Calculated properties

α-cristobalite SiO2(101) surface with 4.9 single silanols/nm², etch step (*CH2)SiF2(CH3) + HF(g) + NH3(g) → *CH3 + NH3(g) + SiF3(CH3)(g) (HF breaking the last Si-C back bond, with NH3 as the proton's relay), lateral cell size: 1.63 nm²
functional: r²SCAN+rVV10
remark: the saddle covers only a later part of the step
transition-state shift in the cell's outward dipole moment, referenced to the surface before the step: 0.19 e Å

Si(111):CH3 (one CH3 bound to each first-layer Si), etch step (*Si)3Si(CH3) + HF(g) + HF(g) → (*Si)2SiF(CH3) + *SiH + HF(g) (HF breaking the Si-Si back bond, with a second HF as the proton's relay), lateral cell size: 1.15 nm²
functional: r²SCAN+rVV10
change in outward dipole moment per cell after the reaction step and removal of any gaseous product, relative to the surface before the step: -0.07 e Å

(100) surface of Si0.5Ge0.5 in the 2×1 reconstruction with one H at each end of every dimer, etch step (*Ge)(*GeH)(*Si)SiH + HF(g) → (*Ge)(*GeH)SiHF + *SiH (HF breaking the Si-Si back bond), scission of the 2.36 Å bond at the Si center initially coordinated by one H (1.49 Å), one Si (2.36 Å) and two Ge (2.40, 2.45 Å), 1.22 nm² cell
functional: r²SCAN+rVV10
remark: one random arrangement of the alloy
transition-state shift in the cell's outward dipole moment, referenced to the surface before the step: -0.09 e Å
Hirshfeld charge of the reacting F in the TS: -0.20 e
Hirshfeld charge of the reacting H in the TS: 0.01 e
Δμ_z per cell (surface with adsorbed products − initial surface, z pointing out of the surface): -0.11 e Å

β-Si3N4(0001) surface with 6.0 NH2 groups and 6.0 NH groups per nm², etch step (*N)2SiF2 + HF(g) + iPrOH(g) → (*N)SiF3 + *NH + CH3(CH(CH3)(OH))(g) (HF breaking the Si-N back bond, with iPrOH as the proton's relay; once the site has reacted with 1 HF; the site also has a dative bond to *NH2), lateral cell size: 1.50 nm²
functional: r²SCAN+rVV10
change in outward dipole moment per cell after the reaction step and removal of any gaseous product, relative to the surface before the step: 0.05 e Å